Simulation summary

amorphous SiO2 with 4.1 OH per nm², (cyclopentadienyl)trimethoxohafnium adsorbed on a full inhibitor layer of acetic acid (bound by AcOH + OH* → C2H3O2* + H2O; 3.4 per nm²), less one molecule per cell,, 1.45 nm² cell | transition-state theory on optB88-vdW//r2SCAN+rVV10 (remark: not checked against measurements; one patch of a glass that a learned potential made; the slab has a lower form; with estimated vibrations) | Arrhenius E_a for molecular desorption at 250 °C 1.23 eV | log10 k_des (k_des in s⁻¹) for desorption of the intact molecule at 150 °C 7.2 | log10 k_des (k_des in s⁻¹) for desorption of the intact molecule at 250 °C 10.0 | log10 k_des (k_des in s⁻¹) for desorption of the intact molecule at 350 °C 11.9
a-HfO2/a-InGaZnO4 interface with a nearby oxygen vacancy, 1.9 Å into the amorphous HfO2 from interface 1 | HSE06 (remark: one site in one model; shallow levels aren't counted; includes a wider rearrangement of the stack; a lower structure may be missing) | only stable charge state within the gap of amorphous InGaZnO4 2 e
pristine Ru(0001), reaction AlMe3 → AlMe2* + Me* (AlMe3 = trimethylaluminium) at a full inhibitor layer of aniline (bound by aniline → C6H6N* + ½ H2; 1.9 per nm²), 1.57 nm² cell, gas at 10 Pa | transition-state theory on optB88-vdW//r2SCAN+rVV10 (remark: not checked against measurements; the product can fall back, so it assumes a further step that takes 1 s; with estimated vibrations) | common logarithm of the net per-site reaction rate in s⁻¹ at 150 °C, competition from other reactions ignored 2.2 | common logarithm of the net per-site reaction rate in s⁻¹ at 250 °C, competition from other reactions ignored -1.0 | common logarithm of the net per-site reaction rate in s⁻¹ at 350 °C, competition from other reactions ignored -3.1
an isolated pair of neutral S and Co atoms, lowest electronic state found | scalar-relativistic r2SCAN | energy of the highest occupied orbital at an internuclear distance of 1.1 Å -5.23 eV | energy of the highest occupied orbital at an internuclear distance of 1.2 Å -4.91 eV | energy of the highest occupied orbital at an internuclear distance of 1.3 Å -5.32 eV | energy of the highest occupied orbital at an internuclear distance of 1.4 Å -5.56 eV | energy of the highest occupied orbital at an internuclear distance of 1.5 Å -5.56 eV | energy of the highest occupied orbital at an internuclear distance of 1.6 Å -5.55 eV